## ErGeTi (P4/nmm)
r²SCAN results
remark: 4f moments left out
d ln μ/d ln V of the magnetic moment μ: 0.36
bulk modulus of elasticity: 96.7 GPa

## GeLa<sub>5</sub>Si<sub>2</sub> (I4/mcm)
r²SCAN results
net magnetization: 0.12 μB per atom

## C<sub>7</sub>H<sub>4</sub>ONBr (P2<sub>1</sub>)
r2SCAN+rVV10 results
average Bader volume of C: 10.1 Å3
average Bader volume of H: 5.8 Å3
average Bader volume of O: 13.4 Å3
average Bader volume of N: 15.6 Å3
average Bader volume of Br: 34.3 Å3

## Al<sub>3</sub>PtTa<sub>2</sub> (R-3m)
r²SCAN results
resistivity–mean free path product along the worst axis: 16.7 ×10⁻¹⁶ Ω m²

## Br<sub>12</sub>PtSc<sub>7</sub> (R-3)
r2SCAN+rVV10 results
theoretical smallest direct band-gap energy E<sub>g</sub>,dir: 0.42 eV
theoretical E<sub>gap</sub> with SO coupling: 0.34 eV

## F<sub>6</sub>FeSr (P-1)
r2SCAN+U results
Weiss temperature θ<sub>W</sub>: 6.5 K

## Br<sub>5</sub>LaNaRb (C2/c)
r2SCAN+rVV10 results
average Bader volume of Rb: 30.9 Å3
average Bader volume of Na: 10.6 Å3
average Bader volume of La: 21.8 Å3
average Bader volume of Br: 45.9 Å3

## Re3Ge7 (Cmcm)
r²SCAN results
resistivity–mean free path product along the worst axis: 157 ×10⁻¹⁶ Ω m²